With r²SCAN+rVV10 on rescaled rev-vdW-DF2 geometries, we obtain for Si/Ti-terminated TiSi(210) with one outermost Si atom replaced by Ag (axes b < c < a) (remark: the same calculation in rev-vdW-DF2 missed its lab check on pure metals) a substitutional formation energy E_form (Ag supplied by solid silver, Si removed to solid silicon) of 2.38 eV and an E_seg (vs. equivalent site 5.0 Å deep, negative when this site is preferred) of -0.24 eV.
Calculations on the CoSi₂(110) slab with one Ta atom substituted at the Co site 1.9 Å below its Co/Si-terminated surface (Ta relaxes off the site) with rev-vdW-DF2 (remark: this method missed its lab check on pure metals; metastable, as the impurity lies lower away from the site) yield an E_f(Ta_Co) vs. solid Ta and FM bulk Co of 1.86 eV.
Calculations on the Sc_Ni defect at a site 2.0 Å under the (111) surface of ferromagnetically ordered Ni with rev-vdW-DF2 (remark: this method missed its lab check on pure metals) yield an E_f(Sc_Ni) vs. solid Sc and FM bulk Ni of -1.31 eV and an E_seg (vs. equivalent site 4.0 Å deep, negative when this site is preferred) of -0.28 eV.
With rev-vdW-DF2, we obtain for niobium replacing one host atom in the outermost plane of the palladium (111) surface (remark: this method missed its lab check on pure metals) a substitutional formation energy E_form (Nb supplied by solid niobium, Pd removed to solid palladium) of -2.08 eV and an E_seg (vs. equivalent site 4.5 Å deep, negative when this site is preferred) of 0.81 eV.
With rev-vdW-DF2, we obtain for Sc in place of one Ti atom 0.6 Å below the Si/Ti-terminated C54-TiSi2(131) surface (axes a < b < c) (remark: this method missed its lab check on pure metals) a substitutional formation energy E_form (Sc supplied by solid scandium, Ti removed to solid titanium) of 0.16 eV and an E_seg (vs. equivalent site 4.6 Å deep, negative when this site is preferred) of -0.49 eV.
With RPBE on rescaled rev-vdW-DF2 geometries, we obtain for nickel replacing one tantalum atom 0.6 Å below the nitrogen-terminated (101̄1) face of ε-phase TaN (remark: the same calculation in rev-vdW-DF2 missed its lab check on pure metals) an energy of substituting an atom from ferromagnetic solid nickel for tantalum, with the removed atom going to solid tantalum of 1.06 eV and an E_seg (vs. equivalent site 3.7 Å deep, negative when this site is preferred) of -2.80 eV.
Calculations on Ag-substituted hexagonal MoSi₂(101̄1) (one Mo site, 1.2 Å below the Si-terminated surface) (Ag relaxes off the site) with rev-vdW-DF2 (remark: this method missed its lab check on pure metals) yield a substitutional formation energy E_form (Ag supplied by solid silver, Mo removed to solid molybdenum) of 1.85 eV and an E_seg (vs. equivalent site 4.6 Å deep, negative when this site is preferred) of -1.50 eV.